First-principles data

Task: estimate the r²SCAN+U result for FeCoF6 (space group P21/c).
Answer: E_f -2.38 eV/atom

Task: estimate the DFT-r2SCAN result for NiBa2C2 (space group P-3m1).
Answer: E_f -0.14 eV/atom

Q: What does r²SCAN+rVV10 give for Co2OF3 (space group P-3m1)?
A: The E_f is -1.92 eV/atom.

Task: estimate the DFT-r2SCAN result for CoCuSeCl (space group I212121).
Answer: E_f -0.42 eV/atom

Measurements on UO2Cl2 (Pnma) find a formation enthalpy of -1243.2 kJ/mol (powder, 298.15 K, solution calorimetry).
Task: estimate the DFT-PBE result for uranyl chloride (space group Pnma).
Answer: E_f -2.40 eV/atom

Q: What does r²SCAN+rVV10 give for Sn3KAs3 (space group Pnma)?
A: The E_f is -0.32 eV/atom.

Q: What does r²SCAN+U give for NaV2SiO6 (space group Cc)?
A: The E_f is -2.65 eV/atom.

Q: What does DFT-PBEsol give for WVNaO6 (space group P3)?
A: The E_f is -2.25 eV/atom.

Task: estimate the DFT-PBE result for HfBaCl6 (space group R-3).
Answer: E_f -2.15 eV/atom

Task: estimate the DFT-r2SCAN result for Na3SnNb2N5 (space group R3m).
Answer: E_f -0.74 eV/atom

Task: estimate the DFT-PBE result for MgNd2Te4 (space group Fd-3m).
Answer: E_f -1.25 eV/atom

Q: What does r²SCAN+rVV10 give for Pb2RbCl5 (space group I4/mcm)?
A: The E_f is -1.69 eV/atom.

Task: estimate the DFT-PBE result for EuBaCs2I6 (space group R3).
Answer: E_f -1.65 eV/atom

In experiments on CoBr2 (P-3m1), the formation enthalpy is -55 kcal/mol (298 K).
Q: What does r²SCAN+U give for CoBr2 (space group I-42d)?
A: The E_f is -0.68 eV/atom.

Task: estimate the DFT-r2SCAN result for NiTi3B2 (space group Amm2).
Answer: E_f -0.68 eV/atom

Q: What does r²SCAN+rVV10 give for rubidium tetrachlorocuprate (space group I4/mmm)?
A: The E_f is -1.68 eV/atom.